Calculated properties

crystal	symmetry	system	functional	remark	result
cubic WCo₄Cu	F-43m	-	TM	-	electronic DOS in a window of about ±0.2 eV centered on the Fermi energy 0.979 states/eV per atom
tetragonal CoPtNiGa	P4/nmm	-	HSE06	doubtful: it relaxed to a cell whose proportions differ from the given one's by over 8%	electronic DOS in a window of about ±0.2 eV centered on the Fermi energy 0.192 states/eV per atom; electron spin polarization in an energy window around EF 6.62 %; highest spin moment of any atom 1.783 μB
monoclinic Ta₂IrAl₅	C2/m	+3.6% uniaxial strain along [010], other dimensions held	r2SCAN+SOC	-	electronic DOS in a window of about ±0.2 eV centered on the Fermi energy 0.504 states/eV per atom
rhombohedral SrAuO₂	R-3m	-	r2SCAN+rVV10	-	electronic DOS in a window of about ±0.2 eV centered on the Fermi energy 1.534 states/eV per atom; mean Fermi speed 1.355 10⁵ m/s
PdInSb4	P4/mmm	on the lattice of PdAgSb4	LDA	-	electronic DOS in a window of about ±0.2 eV centered on the Fermi energy 0.538 states/eV per atom
cubic TiV₂Mn	Fm-3m	-	LAK	doubtful: a missing or small moment may come from starting with too little spin, or none	electronic DOS in a window of about ±0.2 eV centered on the Fermi energy 1.484 states/eV per atom; mean Fermi speed 3.219 10⁵ m/s
tetragonal La₂Ir₃GaSi₄	P-4m2	-	WC	-	electronic DOS in a window of about ±0.2 eV centered on the Fermi energy 0.642 states/eV per atom
KRuO3	P21/m	-	PBEsol	-	electronic DOS in a window of about ±0.2 eV centered on the Fermi energy 0.622 states/eV per atom; highest spin moment of any atom 0.420 μB
cubic Ru₃Ge	Pm-3m	-	r2SCAN+SOC	-	electronic DOS in a window of about ±0.2 eV centered on the Fermi energy 1.098 states/eV per atom; highest spin moment of any atom 1.090 μB; maximum absolute m_orb over all atomic sites 0.064 μB
tetragonal Sc₂Ni₃MnGe₄	P-4m2	-	PBEsol	-	electronic DOS in a window of about ±0.2 eV centered on the Fermi energy 0.583 states/eV per atom; electron spin polarization in an energy window around EF -6.96 %; highest spin moment of any atom 2.069 μB
hexagonal TiSe₂	P6₃mc	at 1 GPa	rev-vdW-DF2	doubtful: the average over energy may be far from the value at the Fermi level itself, and can even change the other way	electronic DOS in a window of about ±0.2 eV centered on the Fermi energy 0.354 states/eV per atom
cubic MoMnFeGa	F-43m	-	PBEsol	-	electronic DOS in a window of about ±0.2 eV centered on the Fermi energy 0.316 states/eV per atom; mean Fermi speed 2.618 10⁵ m/s; shear modulus (VRH average) 116.0 GPa; Young's modulus E in the Hill approximation 302.5 GPa; elastic stiffness c11 394.3 GPa; elastic stiffness c12 189.2 GPa
orthorhombic NbV₂Si	Ama2	-	MS1	-	electronic DOS in a window of about ±0.2 eV centered on the Fermi energy 1.209 states/eV per atom
tetragonal Ni₄InSn₂Sb	I4/mmm	-	r²SCAN	-	electronic DOS in a window of about ±0.2 eV centered on the Fermi energy 0.635 states/eV per atom
cubic CrAg₃	Pm-3m	-	r2SCAN+SOC	-	electronic DOS in a window of about ±0.2 eV centered on the Fermi energy 0.286 states/eV per atom; highest spin moment of any atom 4.100 μB; maximum absolute m_orb over all atomic sites 0.022 μB
tetragonal Hf₈V	I4/mmm	-	r²SCAN	-	electronic DOS in a window of about ±0.2 eV centered on the Fermi energy 1.562 states/eV per atom
tetragonal Ti₂Fe₂Rh₂SiAl	P-4m2	-	r²SCAN	-	electronic DOS in a window of about ±0.2 eV centered on the Fermi energy 0.405 states/eV per atom; electron spin polarization in an energy window around EF 99.63 %; highest spin moment of any atom 0.893 μB
Ba2IrAuIn4	Amm2	-	PBEsol	-	electronic DOS in a window of about ±0.2 eV centered on the Fermi energy 0.528 states/eV per atom
trigonal La₂Au₆Si	P-3m1	-	HSE06	-	electronic DOS in a window of about ±0.2 eV centered on the Fermi energy 0.393 states/eV per atom
monoclinic Zr₄Co₄AlIn	C2/m	-	vdW-DF-cx	-	electronic DOS in a window of about ±0.2 eV centered on the Fermi energy 0.941 states/eV per atom
rhombohedral SnP	R-3m	-	LDA	-	electronic DOS in a window of about ±0.2 eV centered on the Fermi energy 0.095 states/eV per atom
rhombohedral SbGaSeTe₂	R3m	at 2 GPa	rev-vdW-DF2	-	electronic DOS in a window of about ±0.2 eV centered on the Fermi energy 0.217 states/eV per atom
hexagonal TiMoS₂Te₂	P-6m2	-	HSE06	-	electronic DOS in a window of about ±0.2 eV centered on the Fermi energy 0.299 states/eV per atom
trigonal Pt₂ZnSi₂	P-3m1	at 8 GPa	rVV10	-	electronic DOS in a window of about ±0.2 eV centered on the Fermi energy 0.325 states/eV per atom
tetragonal FeRuPt₄Ni₄	P4mm	-	PBEsol	-	electronic DOS in a window of about ±0.2 eV centered on the Fermi energy 1.379 states/eV per atom; electron spin polarization in an energy window around EF -37.39 %; highest spin moment of any atom 2.802 μB
monoclinic Ti₄B₂SnPb	P2/m	on the lattice of Ti4C2SnPb	HSE06	-	electronic DOS in a window of about ±0.2 eV centered on the Fermi energy 0.206 states/eV per atom
cubic TaHfW₂	Fm-3m	-	WC	-	electronic DOS in a window of about ±0.2 eV centered on the Fermi energy 1.095 states/eV per atom; mean Fermi speed 5.888 10⁵ m/s; shear modulus (VRH average) 73.10 GPa; Young's modulus E in the Hill approximation 197.7 GPa; elastic stiffness c11 315.6 GPa; elastic stiffness c12 177.5 GPa
ZrAg5	P4/mmm	-	TM	-	electronic DOS in a window of about ±0.2 eV centered on the Fermi energy 0.503 states/eV per atom
hexagonal Hf₃Pd₂Al₃	P-62m	-	LDA (VWN)	-	electronic DOS in a window of about ±0.2 eV centered on the Fermi energy 0.579 states/eV per atom
Pb2FeMoO6	I4/m	-	mBEEF	-	electronic DOS in a window of about ±0.2 eV centered on the Fermi energy 0.207 states/eV per atom; electron spin polarization in an energy window around EF -100 %; highest spin moment of any atom 3.944 μB
orthorhombic Mn₃Cu	Pmmn	-2.25% uniaxial strain along [001], other dimensions held	PBEsol	doubtful	electronic DOS in a window of about ±0.2 eV centered on the Fermi energy 1.050 states/eV per atom; electron spin polarization in an energy window around EF 10.52 %; highest spin moment of any atom 0.596 μB; total energy per atom referenced to zero strain 13.33 meV per atom; uniaxial tensile stress (negative in compression) -12.04 GPa
Rh4Ni3	Cm	at 2.5 GPa	r²SCAN	-	electronic DOS in a window of about ±0.2 eV centered on the Fermi energy 1.192 states/eV per atom; electron spin polarization in an energy window around EF -18.39 %; highest spin moment of any atom 0.881 μB